Calculated properties

the reaction CH3NCH2* → CH2NCH2* + H* on Mo/Si-terminated tetragonal MoSi2(110) / r2SCAN+rVV10//rev-vdW-DF2 (remark: not checked against measurements) / surface reaction energy ΔE, each adsorbate in its own cell: 0.58 eV
the reaction hfac* → CF3C(O)CC(CF3)O* + H* on Al-terminated θ-CuAl2(001), hfac: hexafluoroacetylacetonate / RPBE//rev-vdW-DF2 (remark: not checked against measurements; the surface itself rearranges) / surface reaction energy ΔE, each adsorbate in its own cell: 0.80 eV
amorphous Al2O3 with 7.2 OH per nm², reaction Mo(CO)6 → Mo(CO)5* + CO at a full inhibitor layer of butylamine (bound by BuNH2 + OH* → C4H10N* + H2O; 3.6 per nm²), 1.11 nm² cell / HSE06-D3(BJ)//r2SCAN+rVV10 (remark: not checked against measurements; one patch of a glass that a learned potential made; the separated products may be too high; the slab has a lower form) / overall reaction energy, separated reactants to separated products: 0.68 eV
bare (0001) face of ruthenium, reaction Hf(NMe2)4 → C8H23HfN4* + H* (by C-H scission; Hf(NMe2)4 = tetrakis(dimethylamido)hafnium) at a full inhibitor layer of methanesulfonic acid (bound by MeSO3H → CH3SO3* + ½ H2; 5.7 per nm²), surface cell area 1.57 nm² / optB88-vdW//r2SCAN+rVV10 (remark: not checked against measurements; a product has no bond to the surface, and might desorb; includes a rearrangement of the surface; the inhibitors move aside, over an unknown barrier) / reaction energy from the separated reactants to the adsorbed products: -1.92 eV